Computed values

r²SCAN ΔSCF on r²SCAN+rVV10 geometries run on dehydrated a-SiO₂ surface carrying free OH groups (1.4 per nm²) alongside strained, exposed Si atoms, C atom (bonded to H and 2 C; C-C 1.37 to 1.44 Å) of intact adsorbed pyrrole, coverage 0.69 × 10¹⁴ cm⁻² (remark: not checked against measurements; one small patch, and a learned potential made the glass; the surface is metastable, as it has a lower form; less sure, as electrons probably drifted into a level that the hole pulls down) finished: core-level C 1s binding-energy shift (relative to C bonded to H and 2 C in gaseous pyrrole) = 1.69 eV, final-state (screening) part of the C 1s shift (relative to C bonded to H and 2 C in gaseous pyrrole) = -1.08 eV
r²SCAN ΔSCF on r²SCAN+rVV10 geometries run on amorphous HfO2 with 6.7 OH per nm², C atom (in C3H7Cl2Si; bonded to 3 H and C) of reacted Si(nPr)Cl3 (split into C3H7Cl2Si (on O) and Cl (on Hf)), coverage 0.84 per nm² (remark: not checked against measurements; one small patch, and a learned potential made the glass; other products may be lower) finished: core-level C 1s binding-energy shift (relative to C bonded to 3 H and C in gaseous Si(nPr)Cl3) = -1.30 eV, initial-state part of the C 1s shift (relative to C bonded to 3 H and C in gaseous Si(nPr)Cl3) = -0.71 eV, final-state (screening) part of the C 1s shift (relative to C bonded to 3 H and C in gaseous Si(nPr)Cl3) = -0.59 eV
RPBE ΔSCF on r²SCAN+rVV10 geometries run on bare (0001)-oriented ruthenium surface, C atom (bonded to 2 H, C and Al) of intact adsorbed AlEt3, coverage 0.99 × 10¹⁴ cm⁻² (remark: not checked against measurements; partly dissociated, with a bond stretched by over 18%) finished: core-level C 1s binding-energy shift (relative to C bonded to 2 H, C and Al in gaseous AlEt3, after adding the adsorbate-free surface's work function) = -0.95 eV